r2SCAN+rVV10 predicts that the band of the O-H stretch of weakly hydrogen-bonded OH bonded to Si (the 3rd highest in wavenumber of 3 such; one mode per cell) at the reacting site after the step Hf-O-H* + HfCl4 → Hf-O-HfCl3* + HCl (earlier: HfCl4 binds at O-H and loses Cl as HCl, then H2O replaces the grafted group's Cl with OH, releasing HCl (three times)) on α-cristobalite SiO2(101) surface with 4.9 single silanol groups per nm² (simulation cell of 1.6 nm²) (remark: such values missed their lab check in r2SCAN+rVV10; the product may have lower forms) has a wave number (harmonic) of 3641 1/cm and a harmonic wavenumber with deuterium substituted for hydrogen of 2652 1/cm.
GGA-PBEsol gives the band of the symmetric C-H stretch of CH2 bonded to two C (one mode per cell) at the reacting site after the step N-H* + Si(nPr)(OMe)3 → N-Si(nPr)(OMe)2* + MeOH on (0001) face of beta-Si3N4 carrying 6.0 NH2 sites and 6.0 NH sites per nm² (simulation cell of 1.5 nm²) (remark: such values missed their lab check in r2SCAN+rVV10; the product may have lower forms) a wave number (harmonic) of 2944 1/cm.
GGA-PBEsol predicts that the band of the antisymmetric deformation of CH3 bonded to N (the lower in wavenumber of 2 such; 2 modes per cell) at the reacting site after the step SiMe3* → SiMe2* + Me* (earlier: SiMe3(NMe2) dissociates at its bond to NMe2) on Ru(0001) with no preadsorbed species (simulation cell of 1.0 nm²) (remark: such values missed their lab check in r2SCAN+rVV10; the product may have lower forms) has an intensity-weighted centroid of the harmonic frequencies of 1302 1/cm.
rev-vdW-DF2 predicts that the band of the O-H stretch of hydrogen-bonded OH bonded to two Hf (the higher in wavenumber of 2 such; one mode per cell) at the reacting site after the step O-H* + Si(nPr)Cl3 → O-Si(nPr)Cl2* + HCl on hydroxylated m-HfO2(-111) surface (OH coverage: 2.3 nm⁻² terminal, 2.3 nm⁻² bridging) (simulation cell of 1.3 nm²) (remark: such values missed their lab check in r2SCAN+rVV10; the product may have lower forms) has a wave number (harmonic) of 3224 1/cm.
r2SCAN+rVV10 predicts that the band of the antisymmetric C-H stretch of CH3 bonded to O (6 modes per cell) at the reacting site after the step Si-H* + Hf(OMe)4 → Si-Hf(OMe)3* + MeOH on H/Si(100)-(2×1) at 1 ML coverage (one H on each dimerized Si) (simulation cell of 1.2 nm²) (remark: the product may have lower forms) has an intensity-weighted centroid of the harmonic frequencies of 3057 1/cm, a Morse estimate of the anharmonic vibrational wave number of 2923 1/cm and a harmonic wavenumber with deuterium substituted for hydrogen of 2268 1/cm.
RPBE at r2SCAN's lattice gives Mg on Al's site next to interstitial H in theta-Al2O3 (C2/m) (charge 0, C1 symmetry, local vibrational mode: the 2nd highest of 2, a bend or wag of H across its bond to O) a wave number within the harmonic approximation of 1242 1/cm.
r2SCAN+rVV10 gives the band of the C-H stretch of CH2 bonded to C and N (the higher in wavenumber of 2 such; 2 modes per cell) at the reacting site after the step Si-H* + Hf(NEtMe)4 → Si-Hf(NEtMe)3* + HNEtMe on H-passivated Si0.5Ge0.5(100)-2×1 surface with one H atom per dimer atom (simulation cell of 1.2 nm²) (remark: one random arrangement of the alloy; the product may have lower forms) an intensity-weighted centroid of the harmonic frequencies of 3031 1/cm, a Morse estimate of the anharmonic vibrational wave number of 2895 1/cm and a harmonic wavenumber with deuterium substituted for hydrogen of 2242 1/cm.
GGA-PBEsol predicts that the band of the antisymmetric Mo-B stretch of B bonded to four Mo (mixed with the antisymmetric stretch of H bonded to B and Mo; one mode per cell) at the reacting site after the step BH3 → BH2* + H* on Mo(110) with no preadsorbed species (simulation cell of 1.1 nm²) (remark: such values missed their lab check in r2SCAN+rVV10; the product may have lower forms) has a wave number (harmonic) of 432 1/cm.